reaction of gaseous Ti(C6H6)2 with 3 SiH2Cl2(g) to give solid TiSi, 2 C6H6(g), 2 SiHCl3(g) and 2 H2(g) | RPBE//rev-vdW-DF2 (remark: this method missed its lab check, putting depositions too far uphill) | E_elec(products) − E_elec(reactants) -1.95 eV | reaction Gibbs energy at 200 °C with all gaseous species at partial pressures of 1 bar -2.98 eV | reaction Gibbs energy at 300 °C with all gaseous species at partial pressures of 1 bar -3.18 eV | reaction Gibbs energy at 400 °C with all gaseous species at partial pressures of 1 bar -3.39 eV